First-principles data

With r2SCAN+SOC, we obtain for a (110)-oriented surface of cubic HfZrRuCo (space group F-43m) (film 4.5 angstroms in thickness) a net magnetization of 0.1 Bohr magnetons per atom.

Calculations on the (11-20) surface of PbVAsO6 (space group P312) (5.0 Å film) with PBEsol yield a calculated minimum direct band gap of 2.490 eV.

Calculations on a (11-20)-oriented surface of rhombohedral CsRbO (space group R3m) (film 4.1 angstroms in thickness) with PBEsol yield a calculated energy band gap of 0.8 eV.

With HSE06, we obtain for a neutral missing Au atom (next to 6 Ag and 6 Au) in tetragonal Au2Ag (space group I41/amd) (periodic cell with 24 atoms) an electronic density of states near the Fermi level (within about 0.4 eV) of 0.267 states/eV per atom.

With PBEsol, we obtain for orthorhombic La2Rh3PtP4 (space group C222) an electronic density of states near the Fermi level (within about 0.4 eV) of 0.513 states/eV per atom.

With PBEsol, we obtain for Zr substituting for Hf in HfNi2Si2 (space group P4/nmm) (1 in 8) an energy of substitution of -0.3 eV.

Calculations on a neutral missing Zr atom in rhombohedral Y5Zr3N8 (space group R-3m) (periodic cell with 32 atoms) with r2SCAN yield an electronic density of states near the Fermi level (within about 0.4 eV) of 0.121 states/eV per atom.

With r2SCAN, we obtain for a neutral Ta-on-Mo antisite defect in tetragonal TaTiMo2Al12 (space group I4/mmm) (periodic cell with 32 atoms) an electronic density of states near the Fermi level (within about 0.4 eV) of 0.253 states/eV per atom.

With MACE-MPA-0 (machine-learned potential), we obtain for a P-for-Se substitution (site 5 of 5) in triclinic Mg2Cd4Se5Te (space group P1) (1/20 substitution) an energy of substitution of 1.4 eV.

With HSE06, we obtain for a neutral missing Hf atom (site 3 of 3) in a sheet of Hf3ZrS2Se6 (periodic cell with 36 atoms) (remark: doubtful) an E_vac − E_VBM of 6.5 eV.

Calculations on hexagonal W2N3 with MS-PBEl yield an electronic density of states near the Fermi level (within about 0.4 eV) of 0.367 states/eV per atom.

With HSE06, we obtain for hexagonal Mg12Zn2In3Ga (space group P-6) a calculated energy band gap of 0.0 eV.

Calculations on Na6H2ClF3 (space group Cm) with SevenNet-l3i5 (machine-learned potential) yield a GH of 19.37 GPa, a Young's modulus E in the Hill approximation of 47.58 GPa, a frequency of the highest optical mode at Γ in the computed cell of 953.8 cm⁻¹, an excess enthalpy over a mechanical mixture of P-3m1 Na3HF2 and P-3m1 Na3HCl2 of 37.67 meV per atom, a Voigt-Reuss-Hill Poisson ratio ν_VRH of 0.228 and a polycrystalline longitudinal sound velocity of 5.068 km/s.

Calculations on a Zn-for-Al substitution in monoclinic In3GaAl2Sb6 (space group P2) (1/4 substitution) with HSE06 (remark: doubtful: it includes the strain energy of another functional's geometry) yield an energy of substitution of 0.7 eV.

Calculations on a P-for-Te substitution in rock-salt GaTe (1/16 substitution) with PBEsol yield an energy of substitution of 0.5 eV.

Calculations on a (001)-oriented surface of cubic CoSeS (space group P213) (film 5.6 angstroms in thickness) with PBEsol+SOC (remark: doubtful: it includes the strain energy of another functional's geometry) yield a surface energy of 0.7 J m-2.

With optPBE-vdW, we obtain for Y3PtAl3Ge2 (space group P-62m) an electronic density of states near the Fermi level (within about 0.4 eV) of 0.411 states/eV per atom.

Calculations on a (110)-oriented surface of tetragonal Ti3Ru2 (space group P4/mmm) (film 8.6 angstroms in thickness) with vdW-DF-cx yield a calculated energy band gap of 0.0 eV.

Calculations on a (100) film of ZrCo2P2 (about 7 Å thick (on the ordered crystal's own axes), with Mn for the outermost Co) with HSE06 yield an electronic density of states near the Fermi level (within about 0.2 eV) of 0.302 states/eV per atom, a spin polarization near the Fermi level of -17.56 % and a highest spin moment of any atom of 3.550 μB.

With optB88-vdW, we obtain for cubic Ta6InSn (space group Pm-3) a formation enthalpy of 0.1 eV per atom.

With PBEsol, we obtain for a (110)-oriented surface of tetragonal Zr2MnRh (space group P4/mmm) (film 6.8 angstroms in thickness) (remark: doubtful) an electronic density of states near the Fermi level (within about 0.2 eV) of 1.051 states/eV per atom.

With EV93, we obtain for tetragonal Mn6CoPt (space group P4/mmm) (remark: doubtful) an electronic density of states near the Fermi level (within about 0.4 eV) of 0.777 states/eV per atom, a spin polarization near the Fermi level of -18.07 % and a highest spin moment of any atom of 2.905 μB.

With HSE06, we obtain for a (100)-oriented surface of tetragonal SrRuP (space group P4/nmm) (film 4.0 angstroms in thickness) an electronic density of states near the Fermi level (within about 0.2 eV) of 0.508 states/eV per atom.

With r2SCAN, we obtain for a (110)-oriented surface of fergusonite LuNbO4 (space group C2/c) (film 9.3 angstroms in thickness) a surface energy of 1.3 J m-2.

Calculations on cubic Mg4Hf3ZrRh4Ga4 (space group P-43m) with PBEsol yield a refractive index n (λ = 193 nm) of 1.231 and a 193 nm extinction coefficient of 2.024.

With r2SCAN+SOC, we obtain for a neutral Rh vacancy in ZrRh2Cu (space group P4/mmm) (32-atom cell) (remark: doubtful) an electronic density of states near the Fermi level (within about 0.4 eV) of 0.694 states/eV per atom.

With HSE06, we obtain for a Te-for-Se substitution (site 2 of 5) in a sheet of W2Mo3Se10 (1/20 substitution) a calculated widest DOS gap near the Fermi level EF of 1.962 eV and a calculated E_LUMO − E_HOMO of 1.962 eV.

Calculations on orthorhombic WRh2Co (space group Amm2) with GAM yield an electronic density of states near the Fermi level (within about 0.4 eV) of 0.684 states/eV per atom, a spin polarization near the Fermi level of -18.45 % and a highest spin moment of any atom of 1.144 μB.

With WC, we obtain for a neutral native Te interstitial in tetragonal Mg2CdHgTe4 (space group I-4) (32 atoms per supercell, pure elements as reference) (remark: doubtful: it includes the strain energy of another functional's geometry) a formation enthalpy of 1.4 eV.

With r2SCAN, we obtain for a film, in (11-20) orientation, of Pt2NiAg (~8 Å thick, outermost Ag replaced by Au) an electronic density of states near the Fermi level (within about 0.2 eV) of 0.688 states/eV per atom, a spin polarization near the Fermi level of -49.94 % and a highest spin moment of any atom of 1.144 μB.

With PBEsol, we obtain for a Si-for-Sb substitution in cubic Ba2NiSbO6 (space group Fm-3m) (1/4 substitution) an electronic density of states near the Fermi level (within about 0.4 eV) of 0.579 states/eV per atom.

Calculations on the (001) surface of CoNiSi (space group Pnma) (14.0 Å film) with optB86b-vdW yield an electronic density of states near the Fermi level (within about 0.2 eV) of 0.902 states/eV per atom.